[GGA-PBEsol] cubic BaSrTi2O6 (BST50) in No. 225, uniaxial strain ∥ [111]: -3%: a = 7.825 Å, ρ = 5.782 g/cm³, mean distance to the closest neighbouring atom = 2.111 Å, d_min(Ba–first shell) = 2.732 Å, longest center-to-vertex distance in the Ba coordination polyhedron = 2.801 Å, mean ε_trans = 0.724 %
[GGA-PBEsol] hexagonal AgAl4 in No. 187, under biaxial strain of +1% in the (11-20) plane: a = 2.897 Å, unit-cell edge length c = 22.92 Å, ρ = 4.360 g/cm³, mean distance to the closest neighbouring atom = 2.815 Å, d_min(Ag–first shell) = 2.781 Å, longest center-to-vertex distance in the Ag coordination polyhedron = 2.897 Å
[GGA-PBEsol] orthorhombic HfO2S2Sn in No. 65, P = 16 GPa: a = 6.585 Å, lattice parameter b = 8.365 Å, unit-cell edge length c = 3.263 Å, ρ = 7.268 g/cm³, mean distance to the closest neighbouring atom = 2.159 Å, average Sn-site bond length (4 nearest neighbors) = 2.067 Å
[GGA-PBE] orthorhombic Co2Nb2Pd7Zr in No. 59: a = 5.597 Å, lattice parameter b = 13.51 Å, unit-cell edge length c = 4.839 Å
[GGA-PBEsol] rhombohedral ZnSiN2 (zinc silicon nitride) in No. 160, P = 10 GPa: a = 3.008 Å, unit-cell edge length c = 15.26 Å, ρ = 5.060 g/cm³, mean distance to the closest neighbouring atom = 1.758 Å, average Si-site bond length (4 nearest neighbors) = 1.795 Å
[LDA] rhombohedral K2NbO6Ta in No. 160, under biaxial strain of -0.75% in the (0001) plane: a = 5.539 Å, unit-cell edge length c = 13.77 Å, ρ = 6.103 g/cm³, perpendicular strain ε⊥ along the (0001) normal = 0.554 %
[r²SCAN] monoclinic C5Ge3Si8 in No. 6: a = 6.527 Å, lattice parameter b = 2.977 Å, unit-cell edge length c = 11.25 Å, ρ = 3.881 g/cm³, mean distance to the closest neighbouring atom = 1.911 Å, β (conventional cell) = 100.5 degrees
[r²SCAN] tetragonal As4In5P in No. 119, uniaxial strain ∥ [110]: -1.5%: a = 4.274 Å, unit-cell edge length c = 30.45 Å, ρ = 5.403 g/cm³, mean distance to the closest neighbouring atom = 2.618 Å, d_min(As–first shell) = 2.635 Å, longest center-to-vertex distance in the As coordination polyhedron = 2.636 Å
[LDA] tetragonal Al2As3In in No. 119: a = 4.084 Å, unit-cell edge length c = 17.28 Å, ρ = 4.534 g/cm³, mean distance to the closest neighbouring atom = 2.475 Å
[GGA-PBEsol] tetragonal BaO6SnZr2 in No. 123, P = 4 GPa: a = 4.131 Å, unit-cell edge length c = 8.255 Å, ρ = 6.301 g/cm³, mean distance to the closest neighbouring atom = 2.229 Å, d_min(Ba–first shell) = 2.921 Å, longest center-to-vertex distance in the Ba coordination polyhedron = 2.933 Å
[GGA-PBE] tetragonal O6Pb2SnTi in No. 123, P = 9 GPa: a = 3.991 Å, unit-cell edge length c = 7.932 Å, ρ = 8.899 g/cm³, mean distance to the closest neighbouring atom = 2.123 Å, d_min(Pb–first shell) = 2.761 Å, longest center-to-vertex distance in the Pb coordination polyhedron = 2.866 Å
[GGA-PBE] monoclinic C5Mo6 in No. 12: a = 5.356 Å, lattice parameter b = 9.329 Å, unit-cell edge length c = 5.312 Å, ρ = 8.448 g/cm³, mean distance to the closest neighbouring atom = 2.078 Å, β (conventional cell) = 109.7 degrees
[GGA-PBEsol] rhombohedral CdMgO6Sn2 in No. 146, under biaxial strain of -2% in the (0001) plane: a = 5.290 Å, unit-cell edge length c = 14.70 Å, ρ = 6.576 g/cm³, mean distance to the closest neighbouring atom = 2.053 Å, d_min(Mg–first shell) = 2.060 Å, longest center-to-vertex distance in the Mg coordination polyhedron = 2.179 Å
[PBE+D3(BJ)] trigonal PtSSe in No. 156: a = 3.676 Å, unit-cell edge length c = 18.86 Å, ρ = 9.213 g/cm³, mean distance to the closest neighbouring atom = 2.456 Å, d_min(S–first shell) = 2.419 Å, longest center-to-vertex distance in the S coordination polyhedron = 2.428 Å
[GGA-PBEsol] VSi5C6 in P-4m2, +2.25% uniaxial strain along [001]: a = 3.077 Å, unit-cell edge length c = 13.52 Å, ρ = 3.418 g/cm³, mean distance to the closest neighbouring atom = 1.900 Å, d_min(C–first shell) = 1.892 Å, longest center-to-vertex distance in the C coordination polyhedron = 1.949 Å
[r²SCAN] orthorhombic BaCaO6Zr2 in No. 65: a = 8.157 Å, lattice parameter b = 8.289 Å, unit-cell edge length c = 4.184 Å, ρ = 5.351 g/cm³, mean distance to the closest neighbouring atom = 2.204 Å